Calculated properties

With r2SCAN+rVV10, we obtain for KYHgS3 (Cmcm) a b-axis hole effective mass of 0.63 m_e, a hole effective mass along [100] of 1.8 m_e and an effective mass of holes in the c direction of 2.4 m_e. Calculations on VRuCaO₆ (P3̄1c, #163) with r2SCAN yield a valence-band hole effective mass within the ab plane of 7.5 m_e and an effective mass of holes in the c direction of 14 m_e. With r2SCAN+rVV10, we obtain for C18H30Br2N6O8 (P-1) a hole mass 10° off the a-axis of 22 m_e. Calculations on NbRb₂O₂F₃ (Pnma, #62) with r2SCAN yield a b-axis hole effective mass of 2.8 m_e. Calculations on Ti₃La₂Cs₂O₁₀ (Fmm2, #42) with r2SCAN yield an effective mass of holes in the c direction of 1.8 m_e and a hole effective mass along [100] of 2.0 m_e. Calculations on AuMgLaTe₃ (P2₁/m, #11) with r2SCAN+rVV10 yield a b-axis hole effective mass of 0.13 m_e, a hole mass 3° off the a-axis of 0.91 m_e and a hole effective mass at 3° from the normal to the ab plane of 2.3 m_e. With r2SCAN, we obtain for Li₆SeO₆ (R3̄, #148) a valence-band hole effective mass within the ab plane of 5.1 m_e and an effective mass of holes in the c direction of 5.8 m_e. With r2SCAN+rVV10, we obtain for GaSiAsSe (P3m1) a valence-band hole effective mass within the ab plane of 1.3 m_e and an effective mass of holes in the c direction of 0.14 m_e. Calculations on MgCuFrSe₂ (Cmme, #67) with r2SCAN+rVV10 yield a hole effective mass along [100] of 0.77 m_e, an effective mass of holes in the c direction of 2.5 m_e and a b-axis hole effective mass of 23 m_e. With r2SCAN, we obtain for AgInF4 (C2/c) a hole eff. mass (10° from bc-plane normal) of 6.9 m_e, a b-axis hole effective mass of 42 m_e and a hole effective mass m_h* at 10° from [001] of 44 m_e. With r2SCAN, we obtain for AuAgS₃ (P2₁/c, #14) a hole mass 18° off the a-axis of 1.2 m_e, a hole effective mass at 18° from the normal to the ab plane of 2.7 m_e and a b-axis hole effective mass of 3.8 m_e. Calculations on C10H12O4 (P21/c) with r2SCAN+rVV10 yield a b-axis hole effective mass of 5.7 m_e, a hole eff. mass (2° from bc-plane normal) of 8.4 m_e and a hole effective mass m_h* at 2° from [001] of 26 m_e. With r2SCAN+U, we obtain for AlGaCoO₄ (P4₁, #76) a valence-band hole effective mass within the ab plane of 39 m_e and an effective mass of holes in the c direction of 24 m_e. Calculations on TiAgRbBr₆ (P312, #149) with r2SCAN+rVV10 yield a valence-band hole effective mass within the ab plane of 5.3 m_e and an effective mass of holes in the c direction of 12 m_e. With r2SCAN+U+rVV10, we obtain for Mn₃ZnO₇ (R3̄, #148) a valence-band hole effective mass within the ab plane of 8.7 m_e and an effective mass of holes in the c direction of 5.7 m_e. Calculations on InAg₂AsS₄ (P1, #1) with r2SCAN yield a hole mass 2° off the a-axis of 0.43 m_e, a hole effective mass at 10° from [011] of 2.8 m_e and a hole effective mass at 11° from [111̄] of 4.4 m_e.